First-principles data

o-hafnium dioxide [Pca2₁, #29], Zr-Y pair (Zr_Hf–Y_Hf), charge 0, spin 1/2, about C1 symmetry, nucleus: O with 2 Hf at 2.02 to 2.13 Å and 1 Y at 2.43 Å, 2.35 Å from the atom with the most spin by PBEsol on HSE06 geometries (remark: the electron may be partly the host's own) => isotropic ¹⁷O hyperfine coupling a -23.5 MHz, axial ¹⁷O hyperfine coupling b (A∥ = a + 2b) -49.3 MHz, quadrupole coupling eQVzz/h of ¹⁷O -4.83 MHz, net spin on the atom (in its Voronoi cell) 0.323 electrons